Computed values

We ran HSE on BiRh2Fe2Ba2As3 (space group C2) and found that its theoretical band-gap energy is 0.00 eV. When B2 CuPd is calculated with OFR2, the Fermi-surface average of vF is 3.013 10⁵ m/s.